Simulation summary

| Compound | Space group | System | Theory | Shear modulus G [GPa] | Young's modulus [GPa] |
|---|---|---|---|---|---|
| pyrite-type SiP2 | Pa-3 | no spin | PBE | 78 | 188 |